LaMn4Sn2 (I4/mcm) by GGA-PBE => volume 18 Å³ per atom